Computed values

| crystal | space group | system | method | DOS within ~0.4 eV of E<sub>F</sub> [states/eV per atom] |
|---|---|---|---|---|
| Mg2Pt3Ga2 | R-3m | In substituting for Ga, 1 in 14 | HISS | 0.187 |